Formula; Space group; Functional; Mean imaginary part of the interband dielectric function from 800 to 2500 nm
magnesium palladium antimonide (MgPd6Sb); P4/mmm, tetragonal; r²SCAN; 44
Hf4GeN2; Cmcm, orthorhombic; r²SCAN; 36
Co2CrGa; P4/mmm; r²SCAN; 27
intermetallic NiPdPtAu; P4mm, tetragonal; r²SCAN; 46
Y2NiAl4Ge2; I4/mmm; r²SCAN; 18
intermetallic LaMg2Ni3; P6/mmm, hexagonal; r²SCAN; 19
Zr8Ga4CN3; P-3m1, trigonal; r²SCAN; 28
Ca4Ga2Si5; P2/m; r²SCAN; 26
titanium molybdenum silicide (Ti2Mo4Si5); Ibam, orthorhombic; r²SCAN; 38
intermetallic CrNi2Pd; P4/mmm, tetragonal; r²SCAN; 42
scandium nickel copper carbide (Sc2NiCuC); P4/mmm, tetragonal; r²SCAN; 19
intermetallic Zr4Rh3Pt; Pm, monoclinic; r²SCAN; 36
intermetallic TaAu3; Pmmn, orthorhombic; r²SCAN; 33
Sc5NbZn4; P4/mmm; r²SCAN; 21
intermetallic La3Ni2Sn4; C2/m, monoclinic; r²SCAN; 27
TmRu4B4; I41/acd; r²SCAN; 29
intermetallic Y2Sn; Pnma, orthorhombic; r²SCAN; 29
zirconium copper silicide (ZrCu4Si2); P42/mnm, tetragonal; r²SCAN; 37
tantalum nickel phosphide (Ta2NiP); Amm2, orthorhombic; r²SCAN; 30
Mg4Rh2PdAg; R-3m; r²SCAN; 29
intermetallic Mg4Pd5Au4; I4/m, tetragonal; r²SCAN; 33
scandium zirconium tin carbide (Sc3ZrSn2C2); P3m1, trigonal; r²SCAN; 22
Cu2TaS4; P-42m; r2SCAN+rVV10; 3.2
intermetallic NbPt6In; P4/mmm, tetragonal; r²SCAN; 37